Calculated properties

α-cristobalite SiO2 (101) with silanol number αOH = 4.9 nm⁻² (single silanols), C atom (in C2HO3Ru; bonded to O and Ru; one of 2 alike) of the adsorbed product of the step O-Ru(C5H5)(CO)2* + H2O → O-Ru(OH)(CO)2* + CpH (earlier: RuCpEt(CO)2 binds at O-H and loses Et as C2H6), at a coverage of 0.61/nm² by HSE06 ΔSCF on r2SCAN+rVV10 geometries (remark: not checked against measurements; the product may have lower forms; less sure, as electrons probably drifted into a level that the hole pulls down) => core-level C 1s binding-energy shift (relative to C bonded to O and Ru in gaseous RuCpEt(CO)2) 1.53 eV